DFT (PBE) run on Zr3HfO8 [P-4m2, No. 115], under biaxial strain of +1.6% in the (110) plane finished: computed energy band gap = 4.18 eV
HSE06 hybrid DFT run on lead selenide, two-dimensional crystal finished: E_vac − E_CBM = 2.96 eV
DFT (PBEsol) run on Al2YScN4 [P2/m, No. 10] (remark: doubtful) finished: ⟨ε∞⟩ = 8.260
GFN1-xTB (tight binding) run on Mo3WS6Se2 [Pm, No. 6], under uniaxial strain of -1% in the [010] direction (remark: doubtful: it relaxed to a cell whose proportions differ from the given one's by over 8%) finished: V/N = 17.9 Å3/atom
PBE+D3(BJ) run on Nb2W2SSe7 [Pm], -2% biaxial strain in the (001) plane finished: V/N = 19.5 Å3/atom
DFT (PBE) run on NiIr2Mo2Si4 [P3m1, No. 156] finished: V/N = 15.7 Å3/atom
HSE06@PBE run on Mo2W2SSe7 [Cm, No. 8] finished: computed energy band gap = 1.21 eV
PET-OMat-S (machine-learned potential) run on Pb2SSe [C2/c, No. 15] finished: V/N = 28.5 Å3/atom
DFT (PBEsol) run on YScIn2N4 [Pmmm] finished: cell parameter a = 3.285 angstrom, b lattice parameter = 4.705 angstrom, unit-cell parameter c = 6.585 angstrom, ρ = 6.846 g cm⁻³, mean nearest-neighbour distance = 2.299 angstrom, minimum first-shell distance around N = 2.262 angstrom
r2SCAN meta-GGA run on cobalt [Fd-3m, No. 227] finished: DOS within ~0.2 eV of EF = 0.782 states/eV per atom, spin polarization near EF = -68.45 %, VRH shear modulus G = 94.73 GPa, Young's modulus (Voigt–Reuss–Hill average) = 246.2 GPa, elastic stiffness coefficient c11 = 300.0 GPa, elastic stiffness coefficient c12 = 157.3 GPa; vs experimental value: Co (P63/mmc): shear modulus 77 GPa (polycrystal, 298 K); Co (hcp, P63/mmc): Young's modulus 211 GPa
PET-OMat-S (machine-learned potential) run on Cu2NiNb [F-43m, No. 216] finished: VRH shear modulus G = 25.97 GPa, Young's modulus (Voigt–Reuss–Hill average) = 74.11 GPa, elastic stiffness coefficient c11 = 246.9 GPa, elastic stiffness coefficient c12 = 93.62 GPa, elastic stiffness coefficient c13 = 168.0 GPa, elastic stiffness coefficient c33 = 173.0 GPa
DFT (PBE) run on MoH [P42/mmc, No. 131] finished: DOS within ~0.2 eV of EF = 0.559 states/eV per atom, mean carrier speed at the Fermi energy = 4.891 10⁵ m/s
PBE+D3(BJ) run on Al3B5P8 [P3m1, No. 156] finished: ΔHf = 0.03 eV per atom
r2SCAN meta-GGA run on Nb3Hf3C4 [P3m1, No. 156] finished: cell parameter a = 3.216 angstrom, unit-cell parameter c = 15.79 angstrom, ρ = 10.12 g cm⁻³, mean nearest-neighbour distance = 2.207 angstrom, minimum first-shell distance around Nb = 2.169 angstrom, maximum distance from Nb to its first-shell neighbors = 2.172 angstrom
GW (G0W0 from PBE) run on GaInP2 [P3m1, No. 156], under biaxial strain of -3% in the (0001) plane finished: computed minimum direct band gap = 1.499 eV; vs experimental value: unstrained Ga0.5In0.5P (alloy, F-43m): band gap 1.9 eV (298 K, direct, random alloy (disordered Ga/In))
LAK run on HfTiVN3 [C2/c] finished: DOS within ~0.4 eV of EF = 0.330 states/eV per atom, spin polarization near EF = 4.94 %, largest atomic spin magnetic moment = 1.901 μB
PBE+D3(BJ) run on InGaSe2 [P63mc], -1.5% biaxial strain in the (0001) plane finished: cell parameter a = 3.831 angstrom, unit-cell parameter c = 16.52 angstrom, ρ = 5.416 g cm⁻³, mean nearest-neighbour distance = 2.557 angstrom, minimum first-shell distance around Ga = 2.500 angstrom, maximum distance from Ga to its first-shell neighbors = 2.613 angstrom
DFT (PBE) run on MgCdZnSe3 [P3m1] finished: ΔHf = -0.84 eV per atom
DFT (PBEsol) run on CoCuSn2 [P-3m1] finished: DOS within ~0.2 eV of EF = 0.632 states/eV per atom, mean carrier speed at the Fermi energy = 5.449 10⁵ m/s
DFT (PBE) run on Hg3S2Se [P3m1, No. 156] finished: minimum optical phonon frequency ω_min at the Γ point (imaginary modes negative) = 16.62 cm-1
SevenNet-0 (machine-learned potential) run on zinc metasilicate [R32, No. 155], uniaxial ε_[0001] = +3.6%, ε⊥ = 0 finished: strain energy per atom = 13.16 meV per atom, σ (uniaxial, tension positive) = 12.76 GPa
DFT (PBE) run on VTi5O10 [Amm2, No. 38] (remark: doubtful: it includes the strain energy of another functional's geometry) finished: ΔHf = -2.85 eV per atom
SevenNet-0 (machine-learned potential) run on Ce2NbVO8 [I-4] finished: minimum optical phonon frequency ω_min at the Γ point (imaginary modes negative) = 36.13 cm-1
DFT (PBE) run on SnTaSr2O6 [P4/mmm, No. 123] finished: ΔHf = -2.48 eV per atom
DFT-LDA run on Zr2CaSrO6 [Imm2, No. 44] (remark: without LO-TO splitting) finished: maximum zone-center phonon frequency (no LO-TO splitting) = 800 cm-1
RPBE run on PtPd3Ge2Si2 [Pm, No. 6] finished: DOS at the Fermi level = 0.234 states/eV per atom
GW (G0W0 from PBE) run on Cs2TiF6 [P-3m1], on the lattice of Tl2TiF6 finished: computed minimum direct band gap = 8.729 eV
HSE06@PBE run on WMoS4, sheet, +0.75% uniaxial strain in its plane, at right angles to a shortest lattice vector finished: computed minimum direct band gap = 2.368 eV
GLLB-SC run on PbGeBr4 [C2/m, No. 12] (remark: doubtful) finished: direction-averaged hole mass mh (harmonic mean) = 1.852 m₀
MACE-MPA-0 (machine-learned potential) run on Cu4CaLi [Cmmm, No. 65], under biaxial strain of +1% in the (100) plane finished: V/N = 16.3 Å3/atom
DFT (PBE) run on NiCo2RuSi8 [C2/m, No. 12], under biaxial strain of +0.5% in the (010) plane finished: strain energy per atom = 0.504 meV per atom, ⟨σ∥⟩ (tension positive) = 1.115 GPa
DFT (PBEsol) run on MoTiN2 [Pmm2, No. 25] (remark: without LO-TO splitting) finished: maximum zone-center phonon frequency (no LO-TO splitting) = 628 cm-1